Ni2GeSi (Pmn21), -2% biaxial strain in the (010) plane; PBEsol; longest Ni–X distance (X = first-shell neighbor): 2.934 Å; strain perpendicular to the (010) plane: 2.454 %
strontium monoselenide (Fm-3m), at the lattice parameters of SrTe; LDA; incompressibility: 19 GPa; vs observed: unstrained SrSe (rock-salt, Fm-3m): bulk modulus 43 GPa
Sc2TiAlO6 (P4/mmm); r2SCAN; DOS within ~0.2 eV of E_F: 0.447 states/eV per atom
Cs3Bi (P63/mmc); PBEsol; volume per atom: 51.7 A^3/atom
ScInAlN3 (P-3m1); PBE (remark: without LO-TO splitting); top zone-centre optical mode: 675 cm⁻¹
GST-124 (R3m); rVV10; volume per atom: 32.8 A^3/atom
cubic perovskite lead(II) titanate, initial space group: Pm-3m; MS2; computed bandgap: 1.85 eV
ScPb2TaS6 (Fm-3m); SevenNet-l3i5 (machine-learned potential); volume per atom: 23.7 A^3/atom